Ca$_2$Ba$_2$SiGeO$_8$ (space group No. 6) was studied in GAM, where its CBM effective mass equals 0.49 m₀. GaInCu$_2$Se$_2$Te$_2$ (space group No. 5) (-1.5% biaxial strain in the (001) plane) was studied in r²SCAN, where its a-axis length equals 8.254 Å, its unit cell dimension b equals 11.63 Å, its lattice parameter c equals 5.913 Å, its mass density equals 5.907 g/cm3, its mean nearest-neighbour (NN) spacing equals 2.485 Å and its minimum distance from Se to its nearest neighbors equals 2.412 Å. ordered Sn$_{0.5}$Ge$_{0.25}$Si$_{0.25}$ (space group No. 156) (+1.5% biaxial strain in the (11-20) plane) was studied in r²SCAN, where its (11$\bar{2}$0) out-of-plane strain equals -1.065 %. Measurements on ZnO (P63mc) find a band gap of 3.2 eV (300 K). Within HSE06, ZnO is found to have a calculated min. direct gap of 2.494 eV. Al2Se2Te (space group I41md) (-1.5% uniaxial strain along [100]) was studied in rSCAN, where its calculated min. direct gap equals 3.004 eV. Within PBEsol, InGa3Al3As7 (space group R3m) is found to have a lowest zone-center optical phonon frequency (negative if imaginary) of 32.02 cm^-1, an orientation-averaged phonon thermal conductivity at room temperature of 16.99 W m⁻¹ K⁻¹, a 300 K lattice thermal conductivity (LTC) transverse to the c axis of 20.18 W m⁻¹ K⁻¹, a phonon thermal conductivity along the c-axis at room temperature of 10.62 W m⁻¹ K⁻¹ and an average lattice thermal conductivity of the isotopically pure crystal at room temperature of 17.13 W m⁻¹ K⁻¹. In the lab, BaCN2 (phase not stated) shows a formation enthalpy of -63.8 kcal/mol (298 K). Within PET-OMat-S (machine-learned potential), BaCN2 (space group R-3m) is found to have an E$_{form}$ of -0.89 eV per atom. Ir$_4$ScY$_3$ (space group No. 123) was studied in PBEsol, where its lowest zone-center optical phonon frequency (negative if imaginary) equals 53.44 cm^-1.